HSE06 ΔSCF on r2SCAN+rVV10 geometries gives a surface Ga atom (bonded to 3 O, and to C of the adsorbate; 0.1 Å above the adsorbate-free surface's top heavy atom; one of 2 alike) beside reacted AlMe3 (split into C2H6Al (on Ga and O) and CH3 (on Ga)) on bare β-Ga2O3(010) (coverage 0.73 per nm²) (remark: its lab check passed, but had no case like this; the surface is metastable, as it has a lower form; other products may be lower) a Ga 2p3/2 binding energy shift relative to the substrate peak of -0.31 eV.
r2SCAN ΔSCF on r2SCAN+rVV10 geometries predicts that a surface Ga atom (bonded to 3 N, and to S of the adsorbate; 1.8 Å below the adsorbate-free surface's top heavy atom) beside the adsorbed product of the step NH2* + H2S → SH* + NH3 on GaN(10-10), with one NH2 on each top Ga and one H on each top N (coverage 1.01 per nm²) (remark: its lab check passed, but had no case like this; the product may have lower forms) has a Ga 2p3/2 binding energy shift relative to the substrate peak of 0.29 eV, an initial-state contribution to the Ga 2p3/2 core-level shift relative to the substrate peak of 0.20 eV and a Ga 2p3/2 final-state shift vs. the substrate line of 0.09 eV.
PBEsol ΔSCF on r2SCAN+rVV10 geometries predicts that a surface Ga atom (bonded to 3 As, and to N of the adsorbate; 0.3 Å below the adsorbate-free surface's top heavy atom; one of 2 alike) beside intact adsorbed Ti(NMe2)4 on pristine GaAs(110) (adsorbed at an areal density of 0.74/nm²) (remark: its lab check passed, but had no case like this) has a Ga 2p3/2 binding energy shift relative to the substrate peak of -0.09 eV.
PBEsol ΔSCF on r2SCAN+rVV10 geometries gives a surface Ga atom (bonded to 3 O, and to N of the adsorbate; 1.0 Å below the adsorbate-free surface's top heavy atom) beside reacted Zr(NEtMe)4 (turned into C12H33N4Zr (with H from the slab, on Ga and O)) on amorphous InGaZnO4 with 6.9 OH per nm² (coverage 0.43 per nm²) (remark: its lab check passed, but had no case like this; one small patch, and a learned potential made the glass; the surface is metastable, as it has a lower form; other products may be lower) a Ga 2p3/2 binding energy shift relative to the substrate peak of 0.12 eV.